First-principles data

Within DFT-PBE, α-MnS (remark: not the ground state) is found to have a Debye characteristic temperature from elastic data of 389.2 K. As measured, it has a Debye temperature of 318 K (diffraction, neutral-atom scattering factors, X-ray Debye-Waller factors).
Within DFT-PBEsol, FePtNi6 in P4/mmm (+2% strain applied along the [100] axis) is found to have a magnetic moment of 0.8 μ_B/atom.
Na2CaH2Cl2 in P4/mmm was studied in DFT (LDA) (remark: without LO-TO splitting), where its ω_max(Γ) equals 1615 1/cm.
Within DFT-PBEsol, CoFe in R-3m is found to have a magnetic moment of 1.9 μ_B/atom. Measurements on CoFe (Pm-3m) find a saturation moment per atom of 2.42 μB (ordered alloy).
Within MACE-MPA-0 (machine-learned potential), CSi7 in Amm2 ((100) biaxial strain, ε = +1.2%) is found to have a volume of 18 Å^3/atom.
Within DFT-PBE, FePt3Ni2 in Pmmm ((001) biaxial strain, ε = +0.5%) is found to have a magnetic moment of 0.9 μ_B/atom.
TiNb2TaC4 in P2/m (+1.5% strain applied along the [100] axis) was studied in DFT (r2SCAN), where its near-Fermi-level density of states (DOS, window half-width ≈ 0.2 eV) equals 0.335 states/eV per atom, its E_strain equals 3.738 meV atom⁻¹ and its uniaxial stress (tension positive) equals 7.335 GPa.
Within MACE-MPA-0 (machine-learned potential), Li4Co4PAs3 in Amm2 is found to have a lowest zone-centre optic mode frequency (negative when imaginary) of 84.35 1/cm.
Within WC, FePdNiPt in P4/mmm is found to have a theoretical energy gap of 0.0 eV.
AlBN2 in P3m1 (+2.4% strain applied along the [0001] axis) was studied in DFT-PBE (remark: without LO-TO splitting), where its ω_max(Γ) equals 965 1/cm.
GaRu2Al in Fm-3m (using the GaNi2Al cell parameters) was studied in PET-OMat-S (machine-learned potential) (remark: without LO-TO splitting), where its ω_max(Γ) equals 380 1/cm.
Within SevenNet-0+D3(BJ) (machine-learned potential), In2Ga2SSe3 in P3m1 (-3% uniaxial strain along [11-20], other dimensions held) (remark: without LO-TO splitting) is found to have an ω_max(Γ) of 276 1/cm.
Within DFT (r2SCAN), Sr2ZrRuO6 in P4/mmm (remark: doubtful: it includes the strain energy of another functional's geometry) is found to have a ΔH_f of -2.8 eV atom⁻¹.
Within DFT (r2SCAN), Pb4HfZrSn2O12 in Amm2 (-1% biaxial strain in the (100) plane) (remark: doubtful: it includes the strain energy of another functional's geometry) is found to have an E_strain of 3.720 meV atom⁻¹.
ScInN2 in P-6m2 (+2.4% strain applied along the [0001] axis) was studied in PET-OMat-S (machine-learned potential), where its E_strain equals 4.054 meV atom⁻¹ and its uniaxial stress (tension positive) equals 3.626 GPa.
Sr2SbTaO6 in P4/mmm was studied in DFT-PBEsol, where its near-Fermi-level density of states (DOS, window half-width ≈ 0.2 eV) equals 0.109 states/eV per atom.